Formula; Symmetry; Theory; Remark; Isotropic Poisson ratio (VRH); Longitudinal wave velocity of the polycrystalline aggregate [km/s]; Transverse sound velocity v_t of the polycrystalline aggregate [km/s]; Debye temperature Θ_D from the average sound velocity [K]; measured
PbSiO3; Pm-3m; GGA-PBEsol; -; 0.253; 6.534; 3.760; 572.5; -
MnSe; Fm-3m; r²SCAN; not the ground state; 0.267; 4.761; 2.685; 325.1; Debye temperature 360 K (cubic)